r2SCAN meta-GGA gives BaSrSi₄O₄N₄ (P1, triclinic) (remark: signs depend on the cell's orientation) a SHG coefficient d22 of 0.54 pm/V, a SHG coefficient d31 of -0.51 pm/V, a SHG coefficient d23 of -0.47 pm/V, a SHG coefficient d16 of 0.46 pm/V, a SHG coefficient d33 of -0.38 pm/V and a SHG coefficient d13 of 0.33 pm/V. r2SCAN meta-GGA gives SbO(AsO₄) (P2₁2₁2₁, orthorhombic) a √⟨u²⟩ per Cartesian component for Sb at 298 K of 0.064 Å, a √⟨u²⟩ per Cartesian component for As at 298 K of 0.071 Å and a √⟨u²⟩ per Cartesian component for O at 298 K of 0.095 Å. r2SCAN meta-GGA predicts that CaNbF₇ (P2₁/m, monoclinic) has a √⟨u²⟩ per Cartesian component for Ca at 298 K of 0.108 Å, a √⟨u²⟩ per Cartesian component for Nb at 298 K of 0.085 Å and a √⟨u²⟩ per Cartesian component for F at 298 K of 0.125 Å. r²SCAN+rVV10 gives SrCaZnSbAs (Cmc2₁, orthorhombic) (T = 300 K) a frequency ω at which the normalized cumulative κ_L of 100 nm grains reaches 50% of 58 1/cm and a frequency ω at which the normalized cumulative κ_L of 100 nm grains reaches 90% of 122 1/cm. r²SCAN+SOC predicts that conduction electrons in matlockite (lead chlorofluoride) (P4/nmm, tetragonal) has a Seebeck coefficient at 600 K and a carrier concentration of 1e+18 cm⁻³ of -507 uV/K, a Seebeck coefficient at 600 K and a carrier concentration of 1e+19 cm⁻³ of -312 uV/K, a Seebeck coefficient at 600 K and a carrier concentration of 1e+20 cm⁻³ of -142 uV/K and a Seebeck coefficient at 600 K and a carrier concentration of 1e+21 cm⁻³ of -97 uV/K. r2SCAN meta-GGA gives Ag2InF6 (P21/c) (remark: has imaginary modes; may be too low, without LO-TO splitting) a maximum phonon wavenumber of 474 1/cm. r²SCAN+rVV10 and r²SCAN gives CaMgP₂Se₆ (R3, rhombohedral) a max. thickness-shear k² of 0.3 %, a largest thin-film piezoelectric coefficient e_31,f of 0.10 C m⁻² and a maximum energy harvesting figure of merit of 0.13 GPa. r²SCAN+SOC predicts that hole carriers in SrSn₂As₂ (R3̄m, rhombohedral) (remark: The undoped crystal's own electrons and holes change the coefficient by 10 μV/K or more up to 10¹⁹ per cm³ at 300 K, up to 10²⁰ at 600 K and up to 10²⁰ at 900 K, and the second set's often at heavier doping and lower temperature too. Those values, of which some even have their sign reversed, hang on the gap, and on giving electrons and holes the same relaxation time. r2SCAN usually makes a gap too narrow. HSE06 gives these bands a gap of 0.03 eV) has a Seebeck coefficient at 300 K and a carrier concentration of 1e+18 cm⁻³ of -74 uV/K, a Seebeck coefficient at 300 K and a carrier concentration of 1e+19 cm⁻³ of 110 uV/K and a Seebeck coefficient at 300 K and a carrier concentration of 1e+20 cm⁻³ of 84 uV/K.